At the r²SCAN level, La2Ni3PdAu3 (Cm) shows a DOS near EF (about ±0.4 eV) of 0.541 states/eV per atom.

According to PBEsol+DMFT, the (10-10) surface of WCo5 (P-62m) (7.5-Å-thick slab) has a largest lasting magnetic moment of any d shell in the paramagnetic regime of 0.916 μB, a maximum instantaneous local moment of a d shell of 1.619 μB and a m*/m_band of 2.188.

According to HSE06, a (110) slab of Y2RuCo (ca. 7 Å thick) has a magnetic moment of 0.4 μB/atom.

At the EV93 level, Au substituting for Cd in AgCuCdSiS4 (I-4) (1 in 4) shows a calculated largest spacing between adjacent energy levels near the Fermi level of 1.300 eV and a calculated energy gap between occupied and unoccupied states of 0.000 eV.

At the rev-vdW-DF2 level, Hf4ZrSSe9 (Cm) shows a ΔEf of -1.4 eV/atom.

According to r²SCAN, a (100) slab of CaPdAuGa2 (≈8-Å-thick layer, indices in the ordered crystal's lattice basis) has a vacuum work function of 3.9 eV.

According to HSE06, a neutral Cl interstitial in Sc7CoCl12 (R-3) (40-atom cell) has a calculated largest spacing between adjacent energy levels near the Fermi level of 0.644 eV, a calculated energy gap between occupied and unoccupied states of 0.644 eV, a total spin magnetic moment of the cell of 1 μB and a highest spin magnetic moment among all atomic sites of 0.729 μB.

At the r²SCAN level, the (11-20) surface of Co2NiAl4 (R3m) (4.1-Å-thick slab) shows an average nearest-neighbor distance of 2.425 Å, a slab thickness between the outermost nuclei of 3.004 Å and a closest atom–atom distance of 2.275 Å.

According to r²SCAN+SOC, a 2D sheet of Nb4GeSe8 (C2/m) (2-layer) has a DOS near EF (about ±0.2 eV) of 0.507 states/eV per atom.

According to r²SCAN, a (110) film of La2Ti2O7 (about 12 Å thick (on the ordered crystal's own axes), with Se for the outermost O) has a conduction band minimum below the vacuum level of 3.4 eV.

At the HSEsol level, the (110) surface of NbPd3Zn2 (P4/mmm) (6.0-Å-thick slab) shows a DOS near EF (about ±0.2 eV) of 0.405 states/eV per atom.

At the r²SCAN+rVV10 level, Na substituting for Ba in BaAgCrTe3 (P21/m) (1 in 4) (remark: doubtful: the moment doesn't fit the electron count, so bands are partly filled on this k-mesh) shows a calculated energy gap between occupied and unoccupied states of 0.000 eV.